Simulation summary

r2SCAN+rVV10 gives the reaction Si3H8 → SiH(SiH3)2* + H* on pristine Ge(100) with tilted dimers in a p(2×2) arrangement (A = 1.28 nm² per cell) a Si–Ge separation at the saddle point for the bond that forms of 2.79 angstrom, a H–Ge separation at the saddle point for the bond that forms of 1.70 angstrom, a d$_{TS}$(Si–H) of the bond cleaved in the reaction of 1.73 angstrom, a TS imaginary frequency (lower bound) of 157 cm⁻¹ and a zero-point energy correction to the transition-state energy relative to the separated reactants of -0.05 eV.